First-principles data

Crystal  Symmetry  Functional  net magnetization [μB/atom]
SrPtGe  I41md  r2SCAN  0.0